DFT results

ωB97M-V//ωB97X-D3(BJ) predicts that the removal of one fluorine atom from an isolated GeH$_{2}$F molecule to leave GeH$_{2}$ (remark: not checked against measurements) has a dissociation energy at 0 K of 4.15 eV.

r2SCAN-D4//ωB97X-D3(BJ) predicts that the gas-phase dissociation NiCp(allyl) → NiCp + allyl (remark: not checked against measurements) has a dissociation energy at 0 K of 3.50 eV.

CCSD(T)//ωB97X-D3(BJ) gives the gas-phase dissociation iPrOH → iPr + OH (parent molecule: isopropanol) (remark: not checked against measurements) a dissociation energy at 0 K of 4.02 eV.

PBE0-D3(BJ)//ωB97X-D3(BJ) gives the gas-phase dissociation Sn(nBu)Cl2 → SnCl2 + nBu (remark: not checked against measurements) a dissociation energy at 0 K of 0.92 eV.